Cd$_2$Ti$_4$N$_3$ (No. 166) was studied in r²SCAN, where its theoretical band gap equals 0.00 eV.
EuScO$_3$ (No. 148) was studied in the free ion's multiplets, where its free-ion μ$_{eff}$ of the f ion at 300 K equals 3.1 μ_B.
TaRe$_2$B$_6$ (No. 63) was studied in PBE, where its modulus of rigidity (G) equals 252.3 GPa and its Young's modulus of elasticity equals 595 GPa.
Within r²SCAN, BaZn$_2$Bi$_2$ (No. 62) is found to have a magnetic moment of 0.00 μB/atom.
Within r²SCAN, SrCaPb$_2$O$_6$ (No. 31) is found to have a cell volume per atom of 14.2 A^3/atom.
BeP$_2$O$_6$ (No. 5) was studied in DD-r²SCANH, where its theoretical band gap equals 11.44 eV.
Within r²SCAN, Y$_2$Mg$_4$Ga$_2$Si (No. 6) is found to have a ρ$_{calc}$ of 3.82 g/cm^3, an energy above the convex hull of competing phases of 30 meV atom⁻¹, an E$_{coh}$ of 3.27 eV per atom and a density of states at the Fermi level of 0.11 per eV per atom.
Li$_2$TiGeO$_5$ (No. 2) was studied in an optimally tuned hybrid (PBE-based, with a spin-orbit correction), where its theoretical difference between the minimum direct gap and the fundamental gap with the optimally tuned hybrid functional equals 0.06 eV.